indium arsenide, (110) surface slab, thickness ≈ 9 Å, Sb substituted for the outermost As by WC => IP 4.39 eV
ordered Sn₀.₂Ge₀.₈Te [Cm, No. 8] by GLLB-SC => calculated minimum direct band gap 0.483 eV